Computed values

interstitial O in amorphous In-Ga-Zn oxide (In:Ga:Zn = 1:4:1), at a site where it rests at charge 0 as a peroxide ion, with O bonded to Ga at 1.89 Å, In at 2.11 Å, and O bonded to Ga at 1.94 Å, Zn at 2.10 Å
functional: r²SCAN
remark: a learned potential made the glass; not checked against measurements, and a related check on crystals missed; one site in one model
transition level ε(2-/0) measured from the VBM: 0.66 eV

HfZrO4 (hafnium zirconate) (space group P-1, triclinic), Ti interstitial defect (Ti_i), atomically ordered alloy
functional: DD-RSH-CAM
remark: a lower state may be missing; less sure for a partly filled d or f shell; this method missed its lab check
transition level ε(0/+) measured from the VBM: 5.63 eV
transition level ε(0/+) measured down from the CBM: 0.88 eV

chromium atom replacing molybdenum in a free-standing 2H-MoS2 monolayer
functional: dielectric-dependent range-separated hybrid r²SCAN
remark: such values missed their lab check
transition level ε(0/+) measured from the VBM: 0.12 eV
transition level ε(0/+) measured down from the CBM: 2.63 eV
position of the +1/0 defect transition level relative to E_vac: -6.54 eV
transition level ε(-/0) measured from the VBM: 2.15 eV
transition level ε(-/0) measured down from the CBM: 0.60 eV
position of the 0/-1 defect transition level relative to E_vac: -4.51 eV

vacancy of S in free-standing monolayer WSSe (Janus 2H)
functional: dielectric-dependent range-separated hybrid r²SCAN
remark: a charge is only barely stable; such values missed their lab check
transition level ε(0/+) measured from the VBM: 0.05 eV
transition level ε(0/+) measured down from the CBM: 2.72 eV
position of the +1/0 defect transition level relative to E_vac: -6.07 eV

3C-carborundum (space group F-43m, cubic), La substituting for C (La_C)
functional: r²SCAN with HSE06 band edges
remark: less sure for a partly filled d or f shell; a charge may not be stable; an unsure finite-size correction; this method missed its lab check
transition level ε(4+/5+) measured from the VBM: 0.06 eV
transition level ε(4+/5+) measured down from the CBM: 2.17 eV

quartz (silicon(IV) oxide) (space group P3221, trigonal), Cu interstitial defect (Cu_i), spin state with total moment 1 μB for defect charge 0 and 0 μB for defect charge -1, metastable form of the defect at charge -1
functional: HISS
remark: one charge is never the lowest (negative U); this method missed its lab check
transition level ε(-/0) measured from the VBM: 6.64 eV
transition level ε(-/0) measured down from the CBM: 2.34 eV

2H-tungsten(IV) sulfide, As substituting for W (As_W)
functional: DD-RSH-CAM
remark: this method missed its lab check
transition level ε(-/0) measured from the VBM: 0.38 eV
transition level ε(-/0) measured down from the CBM: 1.24 eV

an extra Co atom in amorphous SiOCN with 11% H, mean over cells' lowest sites
functional: r²SCAN
remark: not checked against measurements; the glass is a bond-switching model
transition level ε(+/2+) measured from the VBM: 0.70 eV
transition level ε(0/+) measured from the VBM: 1.69 eV
transition level ε(-/0) measured from the VBM: 3.24 eV

diamond-cubic germanium (space group Fd-3m, cubic), Ge self-interstitial (Ge_i), lowest-energy configuration for each charge state
functional: DD-r²SCAN
transition level ε(0/2+) measured from the VBM: 0.24 eV
linear pressure coefficient of ε(+2/0) − E_VBM: -2 meV/GPa
pressure derivative of the (+2/0) level depth below the conduction-band minimum: 51 meV/GPa

alpha-aluminum(III) oxide, P substituting for O (P_O), lowest-energy configuration for each charge state
functional: r²SCAN
remark: not checked against measurements
transition level ε(0/+) measured from the VBM: 2.74 eV
linear pressure coefficient of ε(+1/0) − E_VBM: 2 meV/GPa
pressure derivative of the (+1/0) level depth below the conduction-band minimum: 48 meV/GPa

β-trisilicon tetranitride, Li substituting for Si (Li_Si)
functional: G0W0 from r²SCAN + r²SCAN relaxation energies
remark: an unsure finite-size correction; the host's gap may be too narrow; not converged with the cell's size; not checked against measurements
transition level ε(3-/2-) measured from the VBM: 2.50 eV

zinc-blende SiGe, Cu interstitial defect (Cu_i), atomically ordered alloy, global-minimum geometry for each charge state q
functional: r²SCAN
remark: not checked against measurements
transition level ε(0/+) measured from the VBM: 0.57 eV
linear pressure coefficient of ε(+1/0) − E_VBM: -3 meV/GPa
pressure derivative of the (+1/0) level depth below the conduction-band minimum: -15 meV/GPa

hexagonal lanthanum sesquioxide, Zn interstitial defect (Zn_i)
functional: r²SCAN with HSE06 band edges
remark: a lower state may be missing; r2SCAN misplaces the host's 4f levels; a charge may not be stable; the host's gap may be too narrow
transition level ε(4-/3-) measured from the VBM: 5.27 eV
transition level ε(4-/3-) measured down from the CBM: 0.02 eV

yttrium aluminum garnet (Y3Al5O12), Ga substituting for Y (Ga_Y)
functional: r²SCAN with HSE06 band edges
remark: the host's gap may be too narrow
transition level ε(2-/0) measured from the VBM: 5.02 eV
transition level ε(2-/0) measured down from the CBM: 1.23 eV

cubic diindium trioxide, Ru interstitial defect (Ru_i)
functional: G0W0 from r²SCAN + r²SCAN relaxation energies
remark: a lower state may be missing; less sure for a partly filled d or f shell; an unsure finite-size correction; the host's gap may be too narrow; a doubtful quasiparticle; not converged with the cell's size; not checked against measurements
transition level ε(2+/3+) measured from the VBM: 1.64 eV

adsorbed O atom on suspended monolayer SnSe with the puckered, black-phosphorus-like structure
functional: rev-vdW-DF2
remark: a carrier spreads over the cell; the same atoms are lower as another defect; one charge is never the lowest in HSE06 (negative U); such values missed their lab check
transition level ε(-/0) measured from the VBM: 0.72 eV
transition level ε(-/0) measured down from the CBM: 0.29 eV
position of the 0/-1 defect transition level relative to E_vac: -3.81 eV